DFT results

According to r2SCAN+rVV10 with HSE06 band edges, monoclinic ScNbO₄ (010)/orthorhombic Na₂PtO₂ (011) has a valence-band edge of ScNbO₄ above that of Na₂PtO₂ of -2.49 eV and a conduction-band edge of ScNbO₄ above that of Na₂PtO₂ of -0.546 eV.
At the r2SCAN+rVV10 with HSE06 band edges level, hexagonal MoTe₂ (0001)/orthorhombic V₂MoO₈ (010) shows a valence-band edge of MoTe₂ above that of V₂MoO₈ of 1.51 eV and a conduction-band edge of MoTe₂ above that of V₂MoO₈ of 0.774 eV.
At the r2SCAN+rVV10 level, Fm-3m Cs2ZrCl6(111) on P-3m1 SrMg2As2(0001) shows a work of separation of 0.319 J/m^2, a d_min (film–substrate) of 2.81 Å and an interfacial dipole energy of -0.852 eV.
According to r2SCAN+rVV10, cubic InP (100) covered by tetragonal Cu₂CdSiTe₄ (001), coincidence cell 2 has a work of separation of 1.34 J/m^2, a d_min (film–substrate) of 2.24 Å and an interfacial dipole energy of -0.600 eV.